DFT results

We ran PET-OMAD-S (machine-learned potential) on CsKGe₂I₆ (space group #160) and found that its volume is 40.6 Å³/atom.